Computed values

SmThN2 (R-3m) | PBEsol | mean linear thermal expansion at 300 K in the full quasi-harmonic approximation by PBEsol: 7.2 10⁻⁶/K | absolute value of the mean linear thermal expansion at 300 K by PBEsol: 7.0 10⁻⁶/K
Zr5Si3B (P63/mcm) | PBEsol | mean linear thermal expansion at 300 K in the full quasi-harmonic approximation by PBEsol: 6.9 10⁻⁶/K | share of the other modes' expansion at 300 K that stiffening modes cancel, by PBEsol: 1 %
MoP (P-6m2) | PBEsol | mean linear thermal expansion at 300 K in the full quasi-harmonic approximation by PBEsol: 5.5 10⁻⁶/K | share of the other modes' expansion at 300 K that stiffening modes cancel, by PBEsol: 0.0 %
Nb5B3C (Cmcm) | PBEsol | mean linear thermal expansion at 300 K in the full quasi-harmonic approximation by PBEsol: 5.2 10⁻⁶/K